Simulation summary

* Ta3P5 (#63): vdW-DF-cx theoretical band gap 0.00 eV